With PBE0-D3(BJ)//ωB97X-D3(BJ), we obtain for the gas-phase dissociation RuCpMe(CO)2 → RuCp(CO)2 + CH3 (remark: not checked against measurements) a dissociation energy at 0 K of 2.27 eV.
Calculations on the reaction BH(OH)(g) → B(OH)(g) + H(g) with CCSD(T)//ωB97X-D3(BJ) (remark: not checked against measurements) yield a dissociation energy at 0 K of 2.26 eV.
Calculations on the gas-phase dissociation nBuNH2 → nBu + NH2 (parent molecule: butylamine) with ωB97M-V//ωB97X-D3(BJ) (remark: not checked against measurements) yield a dissociation energy at 0 K of 3.61 eV.
With PBE0-D3(BJ)//ωB97X-D3(BJ), we obtain for the reaction ZrFCl$_2$(g) → ZrCl$_2$(g) + F(g) (remark: not checked against measurements) a dissociation energy at 0 K of 6.68 eV.
Calculations on the gas-phase diatomic GaCl dissociating to Ga + Cl with PBE0-D3(BJ)//ωB97X-D3(BJ) (remark: not checked against measurements) yield a dissociation energy at 0 K of 4.73 eV.
With B2GP-PLYP-D3(BJ)//ωB97X-D3(BJ), we obtain for the gas-phase dissociation ZnMe(nBu) → ZnMe + nBu (remark: not checked against measurements) a dissociation energy at 0 K of 2.88 eV.
Calculations on the reaction WO$_2$S(g) → WO$_2$(g) + S(g) with PBE0-D3(BJ)//ωB97X-D3(BJ) (remark: not checked against measurements) yield a dissociation energy at 0 K of 4.50 eV.
Calculations on the gas-phase dissociation thiophene → C4H3S (SMILES [c]1ccsc1) + H with ωB97M-V//ωB97X-D3(BJ) (remark: not checked against measurements) yield a dissociation energy at 0 K of 4.97 eV.
Calculations on the reaction TiCl$_3$Br(g) → TiCl$_2$Br(g) + Cl(g) with r2SCAN-D4//ωB97X-D3(BJ) (remark: not checked against measurements) yield a dissociation energy at 0 K of 4.16 eV.
Calculations on the unimolecular gas-phase decomposition of MoO$_2$Cl(NH$_2$) to MoO$_2$Cl + NH$_2$ with ωB97M-V//ωB97X-D3(BJ) (remark: not checked against measurements) yield a dissociation energy at 0 K of 3.85 eV.
Calculations on the reaction SiH$_2$(AsH$_3$)(g) → SiH(AsH$_3$)(g) + H(g) with r2SCAN-D4//ωB97X-D3(BJ) (remark: not checked against measurements) yield a dissociation energy at 0 K of 3.06 eV.
With PBE0-D3(BJ)//ωB97X-D3(BJ), we obtain for the gas-phase dissociation AlH2(OEt) → AlH2 + OEt (remark: not checked against measurements; a structure keeps a stray imaginary mode) a dissociation energy at 0 K of 4.62 eV.